pristine Rh(111), surface Rh atom (bonded to 9 Rh, and to Cl and Mo of the adsorbate; 0.1 Å above the adsorbate-free surface's top heavy atom) beside intact adsorbed MoO2Cl2, surface coverage 1.01 nm⁻² | PBEsol ΔSCF on r2SCAN+rVV10 geometries (remark: its lab check passed, but had no case like this; at best metastable, as a reacted form is lower) | binding energy Eb of the rhodium 3d5/2 level with respect to the Fermi energy after calibration to one experimental line: 307.16 eV | XPS chemical shift of Rh 3d5/2 from the substrate component: -0.06 eV